r2SCAN+rVV10 run on O-doped rock-salt (Fm3̄m) AlN with 6.25% O on the anion sublattice and 2.08% charge-compensating vacancies on the cation sublattice, stress-free, Al47N45O3 cell finished: mean atomic charge of Al from Bader analysis = 2.55 e, mean atomic charge of N from Bader analysis = -2.54 e, mean atomic charge of O from Bader analysis = -1.78 e
r2SCAN+rVV10 run on 2D SnS (monolayer, SnS prototype), at +4% strain along the zigzag axis with the other axis held, uniform polarization reversal at fixed lattice (remark: not checked against measurements) finished: barrier to polarisation reversal = 82.75 meV per 4-atom cell
DD-RSH-CAM run on beta-silicon nitride (P6_3/m, #176), substitutional Pb impurity at the Si site (remark: this charge state isn't settled) finished: minimum Pb–N interatomic distance in charge state -4 = 2.20 Å, Pb dopant offset from the lattice site at q = -4 = 1.87 Å
ωB97M-V//ωB97X-D3(BJ) run on gaseous Pd(OAc)⁺, cation of: (acetato)palladium finished: GS spin multiplicity = 1
r2SCAN with half a core hole run on a-InGaZnO4, O atom (of those within 4 Å) whose 1s level changes most at an O vacancy (charge +2) (remark: such values missed their lab check; a learned potential made the glass; some sites include a lasting rearrangement of the glass) finished: mean O K-edge absorption onset over the 9 sites bonded to 2 In, 1 Ga and 1 Zn (cross-section threshold 0.25 Mb, 1 eV broadening, calibrated to the measured ZnO peak) = 531.62 eV, ⟨E_onset⟩ of O K-edge XAS over the 6 sites bound to 3 In and 1 Ga (σ = 0.25 Mb, 1 eV smearing, energy scale set by the measured ZnO peak) = 531.53 eV, ⟨E_onset⟩ of O K-edge XAS over the 4 sites bound to 3 In and 1 Zn (σ = 0.25 Mb, 1 eV smearing, energy scale set by the measured ZnO peak) = 531.45 eV, ⟨E_onset⟩ of O K-edge XAS over the 6 sites bound to 1 In and 2 Ga (σ = 0.25 Mb, 1 eV smearing, energy scale set by the measured ZnO peak) = 532.20 eV, mean O K-edge absorption onset over the 6 sites bonded to 1 In, 1 Ga and 1 Zn (cross-section threshold 0.25 Mb, 1 eV broadening, calibrated to the measured ZnO peak) = 531.52 eV, mean O K-edge absorption onset over the 9 sites bonded to 1 In, 1 Ga and 2 Zn (cross-section threshold 0.25 Mb, 1 eV broadening, calibrated to the measured ZnO peak) = 532.07 eV
rev-vdW-DF2 run on otherwise H-passivated (110) surface of Si, band of the twist of SiH2 bonded to C and Si (mixed with the rock of CH3 bonded to Si; bend of SiH bonded to three Si; one mode per cell) at the reacting site after the step SiH3CH3(g) → SiH2CH3* + H* (at two bonded surface atoms (bare Si and bare Si)), 1.3 nm² cell (remark: the product may have lower forms) finished: vibrational frequency in the harmonic approximation = 592 cm^-1
HSE06 at r2SCAN's lattice run on wurtzite GaN (P63mc), vacancy of N next to interstitial H, charge +2, C3v symmetry (remark: the H fills the vacancy) finished: average distance between the defect H and its 3 neighbouring Ga atoms in a supercell of 72 lattice sites sampled at a single k-point = 2.100 Å
optB88-vdW//rev-vdW-DF2 run on reaction Ir(acac)3(g) + 69/2 H2O2(g) → Ir(s) + 15 CO2(g) + 45 H2O(g), acac: acetylacetonate (remark: this method missed its lab check, putting depositions too far uphill) finished: ΔEel for the reaction = -105.74 eV, ΔG_rxn (200 °C, each gas at 1 bar) = -122.70 eV, ΔG_rxn (300 °C, each gas at 1 bar) = -126.03 eV, ΔG_rxn (400 °C, each gas at 1 bar) = -129.28 eV